Computed values

We ran DFT-HSE06 on tetragonal ZnGa2SiP4 (I-42m) and found that its calculated bandgap energy is 2.15 eV.

When Co2GaAl (Fm-3m) is calculated with DFT-r2SCAN, the maximum local magnetic moment is 0.69 μB, the magnetic polarization J is 0.00 T, the absolute spin polarisation at the Fermi level is 0.00 % and the energy of the lowest non-ferromagnetic order relative to the ferromagnetic state is -33 meV per magnetic atom.

When rhombohedral S (elemental sulfur) (R-3) is calculated with CCSD(T) on pairs of molecules (with Hartree-Fock, MP2 and D4 for the rest), the E_latt from CCSD(T) is 93.9 kJ mol⁻¹.

We ran DFT-r2SCAN on orthorhombic Ba2Sc2O5 (Pbam) and found that its shear modulus is 54 GPa and its elastic modulus (E) is 138 GPa.

We ran DFT-r2SCAN on karrooite (MgTi2O5) (Cmcm) and found that its shear modulus is 79.3 GPa and its elastic modulus (E) is 207 GPa. As measured, MgTi2O5 (Cmcm) has a Young's modulus of 250 GPa (298 K).

When orthorhombic Cs2MoS4 (caesium tetrathiomolybdate) (Pnma) is calculated with r2SCAN+rVV10, the magnetic moment per atom is 0.00 μB per atom.

When orthorhombic AgCoPO4 (Pnma) is calculated with r2SCAN+U+rVV10, the bulk elastic modulus is 122 GPa.

We ran DFT-r2SCAN on monoclinic Na5AgO4F2 (C2/m) (nonmagnetic calculation) and found that its formation energy from the elements is -1.45 eV atom⁻¹.